formula & symmetry & functional & remark & ω$_{max}$(Γ) [cm⁻¹] \\
\hline
Pb$_2$SnTiO$_6$ & R3m, #160 & DFT (PBE) & without LO-TO splitting & 739 \\